{"formula": "KLiNb2Se4", "sg": "P-3m1", "case": "+1% uniaxial strain along [11-20]", "xc": "SevenNet-0 (machine-learned potential)", "E_strained − E_unstrained [meV per atom]": 0.510, "applied uniaxial stress (σ > 0 for tension) [GPa]": 0.786}
{"formula": "WTiSe₂Te₂", "sg": "P-6m2, hexagonal", "xc": "rev-vdW-DF2", "average DOS within approximately ±0.2 eV of the Fermi level [states/eV per atom]": 0.471}
{"formula": "CdBeSeTe", "sg": "P3m1, trigonal", "xc": "GGA-PBEsol", "remark": "doubtful: it includes the strain energy of another functional's geometry", "enthalpy of formation [eV per atom]": -0.4}
{"formula": "ReSeTe", "case": "sheet", "xc": "GGA-PBEsol", "average DOS within approximately ±0.2 eV of the Fermi level [states/eV per atom]": 1.008}
{"formula": "ZrTaGe2", "sg": "Pmm2", "case": "-1.6% uniaxial strain along [010]", "xc": "GGA-PBEsol", "average volume per atom [Å³ per atom]": 18}
{"formula": "LaMn2Li3", "sg": "P6/mmm", "xc": "MACE-MPA-0 (machine-learned potential)", "remark": "not the ground state", "C44 [GPa]": 23.59, "Voigt-Reuss-Hill Poisson ratio ν_VRH": 0.295, "polycrystalline longitudinal sound velocity [km/s]": 3.799, "transverse acoustic velocity v_T in polycrystalline form [km/s]": 2.049, "Θ_D (elastic) [K]": 255.6}
{"formula": "Ca₃SiSe", "sg": "Imma, orthorhombic", "case": "biaxial ε_∥ = -1%, (001) plane", "xc": "r2SCAN meta-GGA", "m_e* [m₀]": 0.56}
{"formula": "Ag4CuAuIn2", "sg": "Pmm2", "xc": "GGA-PBE", "incompressibility [GPa]": 89}
{"formula": "GeC₇", "sg": "P-43m, cubic", "xc": "HSEsol", "calculated electronic band gap [eV]": 3.3}
{"formula": "ScGaN2", "sg": "R-3m", "case": "+1% biaxial strain in the (0001) plane", "xc": "GW (G₀W₀@PBE)", "calculated minimum direct energy gap [eV]": 3.841}
{"formula": "ZrAsBr", "case": "sheet, biaxial in-plane strain ε = +4%", "xc": "HSE06 hybrid DFT", "calculated minimum direct energy gap [eV]": 2.685}
{"formula": "TlAsI₄", "sg": "Cmmm, orthorhombic", "xc": "GGA-PBEsol", "remark": "doubtful: the gap is so narrow that the bands may be inverted", "harmonic average of the effective mass of holes over crystal directions [m₀]": 0.264}
{"formula": "Hg₃Sb", "sg": "Pmmm, orthorhombic", "xc": "PET-OMat-S (machine-learned potential)", "remark": "doubtful: it relaxed to a cell whose proportions differ from the given one's by over 8%", "average volume per atom [Å³ per atom]": 27}
{"formula": "SnBiSbSe₄", "case": "sheet", "xc": "SCAN", "calculated electronic band gap [eV]": 0.7}
{"formula": "Li₂MnTa₃O₈", "sg": "R3m, rhombohedral", "xc": "MACE-MPA-0 (machine-learned potential)", "polycrystalline shear modulus in the Voigt-Reuss-Hill approximation [GPa]": 29.31, "Hill-averaged Young's modulus [GPa]": 79.49, "C11 [GPa]": 188.8, "C12 [GPa]": 100.7, "C13 [GPa]": 49.91, "C33 [GPa]": 106.8}
{"formula": "In₄P₃As", "sg": "Cm, monoclinic", "case": "biaxial ε_∥ = +0.5%, (001) plane", "xc": "PBEsol+D3", "remark": "doubtful: the gap is so narrow that the bands may be inverted", "m_e* [m₀]": 0.03}
{"formula": "TaSnS₂Se₂", "sg": "P3m1, trigonal", "case": "(0001)-plane biaxial strain: -2.4%, cell clamped out of plane", "xc": "optB88-vdW", "average DOS within approximately ±0.2 eV of the Fermi level [states/eV per atom]": 0.343, "mean biaxial stress (tension positive) [GPa]": -4.311}
{"formula": "TiSiO₄", "sg": "P6₃mc, hexagonal", "xc": "GGA-PBEsol", "lattice parameter a [Å]": 5.609, "length of lattice vector c [Å]": 9.146, "mass density [g/cm³]": 1.865, "nearest-neighbor distance averaged over all atoms [Å]": 1.662, "minimum first-shell coordination distance d_min of O [Å]": 1.634, "longest O bond length in the first coordination shell [Å]": 1.799}
{"formula": "GeGa2S4", "sg": "I-4m2", "xc": "DFT-LDA", "average DOS within approximately ±0.2 eV of the Fermi level [states/eV per atom]": 0.232}
{"formula": "In₃ScN₄", "sg": "P3m1, trigonal", "xc": "GGA-PBEsol", "calculated minimum direct energy gap [eV]": 0.575}
{"formula": "W2CGe", "sg": "R-3m", "xc": "r2SCAN meta-GGA", "mass density [g/cm³]": 13.95, "nearest-neighbor distance averaged over all atoms [Å]": 2.276, "lattice parameter a [Å]": 3.109, "length of lattice vector c [Å]": 19.30, "average distance from the Ge site to its 12 nearest neighbors [Å]": 2.936}
{"formula": "TaNb₃CN₃", "sg": "Pmm2, orthorhombic", "case": "uniaxial strain ε = -1% along [001]", "xc": "PET-OMAD-S (machine-learned potential)", "average volume per atom [Å³ per atom]": 11}
{"formula": "LaAgOS", "sg": "P3m1", "xc": "SevenNet-l3i5+D3(BJ) (machine-learned potential)", "enthalpy of formation [eV per atom]": -1.8}
{"formula": "Na₂TaNbO₆", "sg": "R3, rhombohedral", "case": "biaxial ε_∥ = +1%, (0001) plane", "xc": "GGA-PBE", "lattice parameter a [Å]": 5.430, "length of lattice vector c [Å]": 15.79, "mass density [g/cm³]": 5.137, "nearest-neighbor distance averaged over all atoms [Å]": 2.014, "minimum first-shell coordination distance d_min of Nb [Å]": 1.913, "longest Nb bond length in the first coordination shell [Å]": 2.142}
{"formula": "SnZnO₂", "sg": "P4mm, tetragonal", "xc": "DFT-LDA", "remark": "doubtful", "harmonic average of the effective mass of holes over crystal directions [m₀]": 1.042}
{"formula": "TiTaC₂", "sg": "Imma, orthorhombic", "xc": "PET-OMat-S (machine-learned potential)", "average volume per atom [Å³ per atom]": 11}
{"formula": "SiGeC₁₄", "sg": "Imm2, orthorhombic", "case": "biaxial ε_∥ = +1.5%, (100) plane", "xc": "GFN1-xTB (tight binding)", "average volume per atom [Å³ per atom]": 7}
{"formula": "Na2CdSnS4", "sg": "I-42m", "xc": "r2SCAN meta-GGA", "calculated electronic band gap [eV]": 2.5}
{"formula": "zinc blende SnGe", "xc": "rev-vdW-DF2", "average DOS within approximately ±0.2 eV of the Fermi level [states/eV per atom]": 0.060}
{"formula": "CuZnO₂", "sg": "P-4m2, tetragonal", "xc": "GGA-PBE", "average volume per atom [Å³ per atom]": 12}
{"formula": "CsKAgScCl₆", "sg": "P4/nmm, tetragonal", "xc": "PET-MAD-S 1.6 (machine-learned potential)", "frequency of the lowest Γ-point optical mode (negative values denote imaginary frequencies) [cm-1]": -38.76}
{"formula": "Cu₂InGaO₄", "sg": "P-3m1, trigonal", "xc": "GGA-PBE", "remark": "doubtful", "average ε_∞": 5.638}